Crystal & System & Functional & Remark & Result \\
\hline
amorphous-phase InGaZnO4 & Zn atom (bonded to 6 O; 3.46 Å from the defect) at an O vacancy (charge 0; the missing O was bonded to 2 In and 2 Ga; nearest metals In at 1.6 Å, Ga at 2.0 Å, Ga at 2.4 Å, In at 2.6 Å and Zn at 2.9 Å) & r2SCAN & such values missed their lab check; a learned potential made the glass & C_Q(⁶⁷Zn) -12.5 MHz; η (EFG) 0.70 \\
amorphous InGaZnO_x (In/Ga/Zn molar ratio 1/1/4) & Zn atom (bonded to 4 O; 2.45 Å from the defect) at interstitial H (charge +1; as a hydroxyl; nearest metals Zn at 2.4 Å, Ga at 2.5 Å, Zn at 2.7 Å, Zn at 2.7 Å and Zn at 2.7 Å) & HSE06 on r2SCAN geometries & such values missed their lab check; a learned potential made the glass; includes a lasting rearrangement of the glass; the sign means little, as η is near 1 & C_Q(⁶⁷Zn) -16.8 MHz \\
amorphous In-Zn oxide (In:Zn = 1:3) & Zn atom (with a share of the trapped electrons; neighbours O at 1.99, 2.04 and 2.05 Å; nearest metal Zn at 2.37 Å; 2.03 Å from the defect) at interstitial H (charge -1; as a hydroxyl; nearest metals Zn at 2.0 Å, Zn at 2.2 Å, Zn at 2.6 Å, In at 2.6 Å and Zn at 2.7 Å) & HSE06 on r2SCAN geometries & such values missed their lab check; a learned potential made the glass; it may ionize in a larger cell; metals trap two of the electrons, and in HSE06 such forms are almost never as stable as charge +1 & C_Q(⁶⁷Zn) 18.7 MHz; η (EFG) 0.39 \\
amorphous InGaZnO_x (In/Ga/Zn molar ratio 3/1/2) & Zn atom (bonded to 4 O; 3.82 Å from the defect) at an O vacancy (charge +2; the missing O was bonded to 1 In, 2 Ga and 1 Zn; nearest metals Zn at 2.0 Å, In at 2.1 Å, Ga at 2.2 Å, Ga at 2.3 Å and In at 3.7 Å) & r2SCAN & such values missed their lab check; a learned potential made the glass; includes a lasting rearrangement of the glass & C_Q(⁶⁷Zn) 12.4 MHz; η (EFG) 0.68 \\
In-Zn-O in the amorphous phase (In:Zn at. ratio 1:5) & Zn atom (neighbours O at 1.90, 1.90 and 1.92 Å; nearest metal Zn at 2.91 Å; 2.17 Å from the defect) at an O vacancy (charge +2; the missing O was bonded to 2 In and 2 Zn; nearest metals In at 1.8 Å, Zn at 2.2 Å, Zn at 2.5 Å, In at 2.9 Å and Zn at 3.2 Å) & LAK on r2SCAN geometries & such values missed their lab check; a learned potential made the glass & C_Q(⁶⁷Zn) 54.2 MHz; η (EFG) 0.25 \\
amorphous Ga-Zn oxide (Ga:Zn = 1:5) & Zn atom (bonded to 4 O; 3.28 Å from the defect) at an O vacancy (charge 0; the missing O was bonded to 2 Ga and 1 Zn; nearest metals Ga at 1.4 Å, Ga at 1.6 Å, Zn at 1.7 Å, Zn at 3.3 Å and Zn at 3.4 Å) & r2SCAN & such values missed their lab check; a learned potential made the glass & C_Q(⁶⁷Zn) 22.6 MHz; η (EFG) 0.51 \\
amorphous InGaZnO_x (In/Ga/Zn molar ratio 3/1/1) & Zn atom (neighbours O at 1.97, 2.00 and 2.00 Å; H at 1.76 Å; nearest metal In at 3.08 Å; 1.76 Å from the defect) at an O vacancy holding two H (charge +2; as one H on metal and a hydroxyl; the missing O was bonded to 1 In and 3 Zn; nearest metals In at 2.0 Å, Zn at 2.1 Å, Zn at 2.3 Å, Zn at 2.8 Å and Zn at 3.1 Å) & LAK on r2SCAN geometries & such values missed their lab check; a learned potential made the glass & C_Q(⁶⁷Zn) 20.2 MHz; η (EFG) 0.48 \\
In-Zn-O in the amorphous phase (In:Zn at. ratio 1:2) & Zn atom (bonded to 4 O at 1.91 to 2.07 Å), pristine, quenched model 1 & r2SCAN & such values missed their lab check; a learned potential made the glass; the sign means little, as η is near 1 & C_Q(⁶⁷Zn) 20.0 MHz; η (EFG) 0.99 \\
amorphous InGaZnO_x (In/Ga/Zn molar ratio 4/2/3) & Zn atom (bonded to 3 O; to 4 O without the defect; 2.14 Å from the defect) at an O vacancy (charge 0; the missing O was bonded to 2 In and 2 Zn; nearest metals In at 2.1 Å, Zn at 2.1 Å, Zn at 2.6 Å, In at 3.2 Å and In at 3.5 Å) & r2SCAN & such values missed their lab check; a learned potential made the glass; it may ionize in a larger cell; includes a lasting rearrangement of the glass & C_Q(⁶⁷Zn) 53.2 MHz; η (EFG) 0.63 \\
amorphous InGaZnO_x (In/Ga/Zn molar ratio 1/3/2) & Zn atom (bonded to 3 O; to 5 O without the defect; 2.36 Å from the defect) at an O vacancy holding two H (charge +2; as one H on metal and a hydroxyl; the missing O was bonded to 1 Ga and 3 Zn; nearest metals Ga at 1.7 Å, Zn at 2.1 Å, Zn at 2.2 Å, Zn at 2.7 Å and Ga at 3.0 Å) & LAK on r2SCAN geometries & such values missed their lab check; a learned potential made the glass; includes a lasting rearrangement of the glass & C_Q(⁶⁷Zn) 43.9 MHz \\
amorphous Ga-Zn oxide (Ga:Zn = 2:1) & Zn atom (bonded to 4 O; to 5 O without the defect; 2.43 Å from the defect) at interstitial H (charge +1; as a hydroxyl; nearest metals Zn at 2.2 Å, Zn at 2.4 Å, Zn at 2.5 Å, Ga at 2.7 Å and Zn at 2.9 Å) & r2SCAN & such values missed their lab check; a learned potential made the glass & C_Q(⁶⁷Zn) -21.3 MHz; η (EFG) 0.77 \\
amorphous InGaZnO_x (In/Ga/Zn molar ratio 1/1/2) & Zn atom (bonded to 3 O at 1.89 to 1.95 Å), pristine, quenched model 4 & r2SCAN with semicore states & such values missed their lab check; a learned potential made the glass & C_Q(⁶⁷Zn) 52.6 MHz \\
amorphous InGaZnO_x (In/Ga/Zn molar ratio 5/1/3) & Zn atom (bonded to 4 O at 1.92 to 2.10 Å), pristine, quenched model 2 & r2SCAN with semicore states & such values missed their lab check; a learned potential made the glass & C_Q(⁶⁷Zn) 25.6 MHz \\
amorphous InGaZnO_x (In/Ga/Zn molar ratio 2/1/3) & Zn atom (bonded to 5 O; 2.49 Å from the defect) at interstitial H (charge +1; as a hydroxyl; nearest metals In at 2.3 Å, Zn at 2.5 Å, In at 2.6 Å, Zn at 3.0 Å and In at 3.1 Å) & r2SCAN & such values missed their lab check; a learned potential made the glass & C_Q(⁶⁷Zn) -17.1 MHz; η (EFG) 0.73 \\
amorphous InGaZnO_x (In/Ga/Zn molar ratio 2/1/2) & Zn atom (bonded to 4 O at 1.93 to 2.09 Å), pristine, quenched model 4 & r2SCAN with semicore states & such values missed their lab check; a learned potential made the glass & C_Q(⁶⁷Zn) -28.2 MHz \\
amorphous InGaZnO_x (In/Ga/Zn molar ratio 2/1/1) & Zn atom (bonded to 3 O and 1 H; to 3 O without the defect; 1.69 Å from the defect) at interstitial H (charge -1; as H on metal; nearest metals Zn at 1.7 Å, Zn at 1.7 Å, In at 2.5 Å, Ga at 3.0 Å and Zn at 3.2 Å) & r2SCAN & such values missed their lab check; a learned potential made the glass; usually not the lowest form at this charge & C_Q(⁶⁷Zn) -18.6 MHz; η (EFG) 0.56 \\
In-Zn-O in the amorphous phase (In:Zn at. ratio 1:1) & Zn atom (bonded to 4 O; 3.04 Å from the defect) at an O vacancy (charge +2; the missing O was bonded to 4 In; nearest metals In at 2.1 Å, In at 2.3 Å, In at 2.6 Å, In at 2.7 Å and Zn at 3.0 Å) & LAK on r2SCAN geometries & such values missed their lab check; a learned potential made the glass; includes a lasting rearrangement of the glass & C_Q(⁶⁷Zn) 14.3 MHz \\
In-Zn-O in the amorphous phase (In:Zn at. ratio 5:1) & Zn atom (neighbours O at 1.93, 1.95 and 1.95 Å; H at 1.71 Å; nearest metal In at 2.92 Å; 1.71 Å from the defect) at an O vacancy holding one H (charge +1; as H on metal; the missing O was bonded to 1 In and 2 Zn; nearest metals In at 1.8 Å, Zn at 2.1 Å, Zn at 2.7 Å, In at 3.6 Å and In at 3.6 Å) & LAK on r2SCAN geometries & such values missed their lab check; a learned potential made the glass & C_Q(⁶⁷Zn) -19.4 MHz; η (EFG) 0.74 \\
amorphous InGaZnO_x (In/Ga/Zn molar ratio 1/3/6) & Zn atom (bonded to 4 O; 2.69 Å from the defect) at interstitial H (charge +1; as a hydroxyl; nearest metals Zn at 2.4 Å, Zn at 2.5 Å, Zn at 2.7 Å, Ga at 2.9 Å and In at 2.9 Å) & HSE06 on r2SCAN geometries & such values missed their lab check; a learned potential made the glass; the sign means little, as η is near 1 & C_Q(⁶⁷Zn) 13.0 MHz \\
Ga-Zn-O in the amorphous phase (Ga:Zn at. ratio 1:2) & Zn atom (bonded to 4 O; 3.13 Å from the defect) at an O vacancy (charge +2; the missing O was bonded to 2 Ga and 2 Zn; nearest metals Zn at 1.6 Å, Zn at 2.1 Å, Ga at 2.4 Å, Ga at 2.9 Å and Zn at 3.1 Å) & LAK on r2SCAN geometries & such values missed their lab check; a learned potential made the glass; includes a lasting rearrangement of the glass & C_Q(⁶⁷Zn) -10.2 MHz \\